Within r²SCAN, AlGa₂Ta₂ [C2/c, monoclinic] is found to have an unsigned quadrupole coupling constant (QCC) of Ga of 20.4 MHz, a frequency of the uppermost Ga NQR line of 11.3 MHz, an aluminum electric field gradient (V_zz) of 2.26 ×10²¹ V/m², an asymmetry parameter η of the Al EFG tensor of 0.59, an unsigned quadrupole coupling constant (QCC) of Al of 8.03 MHz and a frequency of the uppermost Al NQR line of 2.27 MHz. Within r²SCAN, Ni₄CoTa [F4̄3m, cubic] is found to have a plasma energy of 2.55 eV, a v_F,rms of 2.51 ×10⁵ m/s, a resistivity–mean free path product (ρλ) of 21.1 ×10⁻¹⁶ Ω m² and a degree of spin polarization of the current of 40 %. AlAuHg₂Se₄ [I4̄2m, tetragonal] was studied in r²SCAN+rVV10, where its shortest Al–Se bond length equals 2.40 Å, its shortest Au–Se bond length equals 2.61 Å and its shortest Hg–Se bond length equals 2.66 Å. Within r²SCAN, SrTl₂F₈ [C2/m, monoclinic] is found to have a thallium electric field gradient (V_zz) of 7.49 ×10²¹ V/m², an asymmetry parameter η of the Tl EFG tensor of 0.11, a strontium electric field gradient (V_zz) of 4.21 ×10²¹ V/m², an asymmetry parameter η of the Sr EFG tensor of 0.33, an unsigned quadrupole coupling constant (QCC) of Sr of 31.0 MHz and a frequency of the uppermost Sr NQR line of 5.13 MHz. Within HSE, PtZrSi [Pnma, orthorhombic] is found to have a calculated E_g of 0.0 eV. Within r²SCAN+rVV10 shifted to the HSE06 gap, RbVOCl4 [C2] is found to have a calculated optical absorption onset relative to E_g of 0.05 eV, a direct absorption onset at α = 10 μm⁻¹ of 2.97 eV, an α_direct at λ = 589 nm of 0.00 per μm and a limiting efficiency of a 0.5-micrometre-thick solar cell based on the direct absorption spectrum of 10.3 %. Within r²SCAN shifted to the HSE06 gap, VAlO₄ [C222₁, orthorhombic] is found to have a direct absorption onset at α = 1 μm⁻¹ of 5.11 eV, a calculated optical absorption onset relative to E_g of 0.16 eV, a direct absorption onset at α = 10 μm⁻¹ of 5.16 eV, an α_direct at λ = 589 nm of 0.00 per μm and a limiting efficiency of a 0.5-micrometre-thick solar cell based on the direct absorption spectrum of 0.0 %. Within r²SCAN, FeCo6Pt12 [R-3] is found to have a shortest Co–Pt bond length of 2.61 Å and a shortest Fe–Pt bond length of 2.73 Å.